Computed values

Compound, Space group, System, Method, Remark, ¹⁷O nuclear quadrupole coupling e²Qq/h [MHz], net spin within the atom's Voronoi cell [electrons]
monoclinic hafnium(IV) oxide, P21/c, "C(O), charge +1, spin 1/2, on the O site with 3 Hf at a mean 2.08 Å, about C1 symmetry, nucleus: O with 4 Hf at 2.12 to 2.24 Å, 2.68 Å from the atom with the most spin", r²SCAN on HSE06 geometries, -, -0.83, 0.014
alpha-quartz silicon(IV) oxide, P3221, "(H(i)–F(i)) defect complex, charge -1, spin 1/2, about C1 symmetry, nucleus: O with 2 Si at 1.61 Å, 2.31 Å from the atom with the most spin", r²SCAN on HSE06 geometries, this charge is never the stable one, -5.28, 0.029